Computed values

We ran HSE06 on r2SCAN geometries on Be on Si's site at the Si core of the basal 30° Shockley partial in SiC in P63mc (4H polytype, Burgers vector 1/3⟨1-100⟩, line along ⟨11-20⟩, glide plane (0001), core structure: glide set, with its core atoms paired along the line, one defect per 12.3 Å of line) (remark: not checked against measurements) and found that its most stable charge state (at the core, Fermi level at mid-gap) is 0.00 e, its most stable charge state (in the bulk, Fermi level at mid-gap) is -2 e, its transition level above the bulk valence band (0/-1, at the core) is 2.38 eV, its transition level above the bulk valence band (-1/-2, at the core) is 2.61 eV, its transition level above the bulk valence band (0/-1, in the bulk) is 0.26 eV and its transition level above the bulk valence band (-1/-2, in the bulk) is 1.12 eV.
When Cu_Si at a Lomer edge dislocation in silicon in Fd-3m (Burgers vector 1/2⟨110⟩, line along ⟨110⟩, glide plane (001), core structure: 5/7 ring, one defect per 15.4 Å of line) is calculated with HSE06 on r2SCAN geometries (remark: not checked against measurements; the crystal between the cell's cores is strongly sheared), the most stable charge state (at the core, Fermi level at mid-gap) is -1 e, the most stable charge state (in the bulk, Fermi level at mid-gap) is -1 e, the transition level above the bulk valence band (0/-1, at the core) is 0.51 eV, the transition level above the bulk valence band (+1/0, in the bulk) is 0.17 eV, the transition level above the bulk valence band (0/-1, in the bulk) is 0.45 eV and the transition level above the bulk valence band (-1/-2, in the bulk) is 0.97 eV.
We ran DD-PBE0 on r2SCAN geometries on an extra Ta atom in fluorosilicate glass (SiOF) with 7% F (Fermi level at mid-gap) (remark: not checked against measurements; the glass is a bond-switching model; no lower charge was tried) and found that its most stable charge state is 1 e.
When an extra Y atom in amorphous Ta2O5 (Fermi level at mid-gap) is calculated with HSE06 on r2SCAN geometries (remark: not checked against measurements; a learned potential made the glass), the most stable charge state is 3 e.
We ran HSE06 on r2SCAN geometries on interstitial Co at the perfect screw dislocation in Ge in Fd-3m (Burgers vector 1/2⟨110⟩, line along ⟨110⟩, core structure: glide set, reconstructed with a double period, one defect per 16.1 Å of line) (remark: not checked against measurements; an electronic state is unsure) and found that its most stable charge state (at the core, Fermi level 48% of the way up the gap) is 0.00 e, its most stable charge state (in the bulk, Fermi level 48% of the way up the gap) is 1 e and its transition level above the bulk valence band (+1/0, at the core) is 0.27 eV.
We ran PBEsol on r2SCAN geometries on an extra Ag atom in H-free amorphous silicon oxycarbide with 9% C (Fermi level at mid-gap) (remark: not checked against measurements; the glass is a bond-switching model) and found that its most stable charge state is 1 e.
We ran PBEsol on r2SCAN geometries on ruthenium interstitial in amorphous CaMgSi2O6 (Fermi level at mid-gap) (remark: not checked against measurements; a learned potential made the glass) and found that its most stable charge state is 2 e.
When N substituting for As at the Ga core of the Lomer edge dislocation in gallium arsenide in F-43m (Burgers vector 1/2⟨110⟩, line along ⟨110⟩, glide plane (001), core structure: 5/7 ring, one defect per 16.0 Å of line) is calculated with HSE06 on r2SCAN geometries (remark: not checked against measurements; the crystal between the cell's cores is strongly sheared), the most stable charge state (at the core, Fermi level 47% of the way up the gap) is 0.00 e and the most stable charge state (in the bulk, Fermi level 47% of the way up the gap) is 0.00 e.
When Ge interstitial in amorphous SiOCN with an H content of 11% (Fermi level at mid-gap) is calculated with DD-PBE0 on r2SCAN geometries (remark: not checked against measurements; the glass is a bond-switching model; no lower charge was tried), the most stable charge state is 0.00 e.
We ran DD-PBE0 on r2SCAN geometries on lanthanum interstitial in amorphous Nb2O5 (Fermi level at mid-gap) (remark: not checked against measurements; a learned potential made the glass) and found that its most stable charge state is 3 e.
When magnesium interstitial in amorphous Ta3N5 (Fermi level at mid-gap) is calculated with r2SCAN meta-GGA (remark: not checked against measurements; a learned potential made the glass), the most stable charge state is 2 e.
When molybdenum interstitial in amorphous Al2SiO5 (Fermi level at mid-gap) is calculated with r2SCAN+rVV10 on r2SCAN geometries (remark: not checked against measurements; a learned potential made the glass; a higher charge may be more stable), the most stable charge state is 2 e.
When potassium interstitial in amorphous Ta3N5 (Fermi level at mid-gap) is calculated with DD-PBE0 on r2SCAN geometries (remark: not checked against measurements; a learned potential made the glass), the most stable charge state is 1 e.